Computed values

1. the gas-phase reaction MoF4 + H2 → MoHF3 + HF: r2SCAN-D4//PBE0-D3(BJ) (remark: not checked against measurements; oxidative addition wasn't searched) ΔH^‡ at 298 K for one step, referenced to isolated reactants 112.7 kJ mol⁻¹
2. gas-phase reaction GeH3(iBu) → GeH2 + isobutane: ωB97M-V//PBE0-D3(BJ) (remark: this method missed its lab check) one-step enthalpy of the transition state relative to the reactants at 298 K 248.3 kJ mol⁻¹, Gibbs free energy of activation at 298 K and 1 bar (one step) 248 kJ mol⁻¹, Gibbs free energy of activation at 500 K and 1 bar (one step) 248 kJ mol⁻¹, Gibbs free energy of activation at 700 K and 1 bar (one step) 247 kJ mol⁻¹
3. gas-phase reaction WBr5 + H2 → WHBr4 + HBr: ωB97M(2)//ωB97M-V (remark: not checked against measurements; spin-orbit coupling is treated only roughly) ΔH^‡ at 298 K for one step, referenced to isolated reactants 93.1 kJ mol⁻¹
4. the gas-phase reaction InCl2(NMe2) → InHCl2 + MeN=CH2: ωB97M-V//PBE0-D3(BJ) (remark: not checked against measurements) one-step enthalpy of the transition state relative to the reactants at 298 K 162.1 kJ mol⁻¹, Gibbs free energy of activation at 298 K and 1 bar (one step) 163 kJ mol⁻¹, Gibbs free energy of activation at 500 K and 1 bar (one step) 162 kJ mol⁻¹, Gibbs free energy of activation at 700 K and 1 bar (one step) 161 kJ mol⁻¹